Simulation summary

Within HSE12, chalcopyrite BCuSe2 ((001)-plane biaxial strain: +1%) is found to have a computed band gap of 2.65 eV. cubic AlCZr3 (space group No. 221) was studied in rev-vdW-DF2, where its density of states within about 0.2 eV of the Fermi level equals 0.469 states/eV per atom. ZrGe (space group Cmcm) (-1.5% biaxial strain in the (001) plane) was studied in LDA, where its volume equals 17.6 Å³ per atom. Within rVV10, P (space group P2/m) (+1% uniaxial strain along [010]) is found to have an energy relative to the unstrained cell of 0.944 meV/atom and a uniaxial stress, positive in tension of 1.438 GPa. ScBiSb2Se2Te4 (space group Pm) was studied in rVV10 (remark: doubtful), where its hole mass (harmonic mean over directions) equals 0.201 m_e. Within PET-OMat-S (machine-learned potential), monoclinic ordered Hg0.25Zn0.5Cd0.25S0.25Se0.75 (space group No. 8) ((001) plane strained biaxially by +1.5%, remaining dimensions unchanged) (remark: without LO-TO splitting) is found to have a highest zone-center phonon of 242 cm⁻¹. Within r2SCAN, trigonal ordered Sn0.25Ge0.125Si0.625 (space group No. 156) is found to have a formation energy of 0.15 eV per atom. Within r2SCAN, TiMnPb (space group P63/mmc) (remark: doubtful; without LO-TO splitting) is found to have a highest zone-center phonon of 203 cm⁻¹. tetragonal GaPdPt2 (space group No. 123) was studied in LAK, where its density of states within about 0.2 eV of the Fermi level equals 0.466 states/eV per atom and its mean Fermi velocity equals 6.862 10⁵ m/s. Within Stillinger-Weber (force field), orthorhombic CdHg2Te3 (space group No. 36) is found to have a shear modulus (Hill average) of 16.14 GPa, a Young's modulus (Hill average) of 42.96 GPa, a highest zone-centre vibration of the computed cell of 192.0 cm⁻¹, an energy of mixing from CdTe and HgTe in the P63mc structure of 0.010 meV/atom, a Poisson's ratio (Hill average) of 0.331 and a longitudinal speed of sound in a polycrystal of 2.951 km/s. Sr2YFeO6 (space group Fm-3m) was studied in vdW-DF2 (remark: not the ground state), where its magnetic moment equals 0.30 μB per atom. Within BLYP, tetragonal F2NiO2Sr2 (space group No. 139) is found to have a density of states within about 0.2 eV of the Fermi level of 0.363 states/eV per atom, a spin polarisation near the Fermi level of -58.43 % and a largest spin moment on one atom of 0.574 μB. trigonal GeSbScSe (space group No. 156) was studied in SevenNet-l3i5+D3(BJ) (machine-learned potential), where its formation energy equals -0.58 eV per atom. Within rVV10, rhombohedral HITeTi (space group No. 160) is found to have a bulk modulus of 38 GPa. tetragonal HK2RbTe (space group No. 123) was studied in HSE06, where its computed band gap equals 3.52 eV. Within PBEsol, cubic NaPSr (space group No. 216) is found to have a bulk modulus of 35 GPa. monoclinic ordered ZrS1.5Te0.5 (space group No. 6) was studied in r2SCAN (remark: doubtful: it includes the strain energy of another functional's geometry), where its formation energy equals -1.62 eV per atom. CaAg2InS4 (space group I-42m) was studied in r2SCAN, where its formation energy equals -0.88 eV per atom. Within LDA, cubic Cu4HfRu (space group No. 216) is found to have a density of states within about 0.2 eV of the Fermi level of 0.882 states/eV per atom. Within r2SCAN, monoclinic AgAuCa2O4 (space group No. 12) is found to have a static dielectric constant of 15.9. cubic FeRuSnZr (space group No. 216) (uniaxial [110] strain of +2.4%, laterally clamped) was studied in r2SCAN, where its lowest optical phonon at the zone centre (negative if imaginary) equals 177.2 cm⁻¹. trigonal ordered Ti0.25Hf0.75S0.25Se1.75 (space group No. 156) was studied in HSE06+D3(BJ), where its computed smallest direct gap equals 0.787 eV. Within SCAN+rVV10, monoclinic BaLaN4 (space group No. 5) (remark: doubtful: it includes the strain energy of another functional's geometry) is found to have a formation energy of -0.94 eV per atom. Within PBEsol+DMFT, sulvanite-type Cu3Te4V (space group No. 215) is found to have a largest lasting moment of a d shell in the paramagnet of 0.000 μB and a largest instantaneous moment of a d shell of 1.889 μB.